DFT results

1. cubic RhMnHf2 (space group Fm-3m): PBE theoretical energy band gap 0.00 eV